First-principles data

| compound | symmetry | system | functional | remark | result |
|---|---|---|---|---|---|
| Sr2CeMnO6 | P21/c | - | r2SCAN+U | - | calculated energy band gap 2.57 eV |
| (11-20) Y3MoO6 surface | R-3 | - | r2SCAN+U | - | γ_surf 1.52 J/m2 |
| (110) SrZnSnSe4 surface | Ama2 | - | r2SCAN+rVV10 | - | γ_surf 0.40 J/m2 |
| Ti4C3N | R-3m | - | the RPA on formation and cohesion (on r2SCAN's orbitals) | from hcp Ti | RPA formation energy -1.16 eV per atom |
| MgAl10O16 | P2/m | - | r2SCAN | - | formation energy from the elements -3.24 eV per atom |
| CaCoSi2 | P21/m | - | r2SCAN | - | bulk elastic modulus 111 GPa |
| MgZn4Te5 | P3m1 | - | GW (G₀W₀@HSE06) | - | calculated energy band gap 2.77 eV |
| CoSbAs | P21/c | - | r2SCAN | - | bulk elastic modulus 124 GPa |
| RbBaMnO4 | Pnma | - | r2SCAN+U | - | shear modulus μ 25 GPa; Young's modulus E 64 GPa |
| (103) TaCo2B2 surface | I4/mmm | spin polarisation off | r2SCAN | - | γ_surf 3.18 J/m2 |
| HoTiSi | P4/nmm | - | r2SCAN | - | formation energy from the elements -0.74 eV per atom |
| Os2Sn3 | P-4c2 | - | HSE06 | - | calculated smallest valence-to-conduction band separation at the same k-point 0.63 eV; density 12.82 g/cc; energy relative to the most stable decomposition products 126 meV/atom |